DFT results

Ru [P6$_{3}$/mmc, No. 194], Cu_Ru + N_i defect complex, 96-site supercell / r2SCAN (remark: not checked against measurements) / binding energy (of the most stable configuration found, positive if they attract): 0.326 eV